DFT results

compound & space group & system & method & result \\
\hline
gallium aluminum nitride (GaAl4N5) & I4/m & +0.5% axial strain in the [001] direction & r2SCAN & mean ε_trans -0.144 % \\
Cd2PbS2Te & Imm2 & - & HSE06 & V/N 30.7 Å^3/atom \\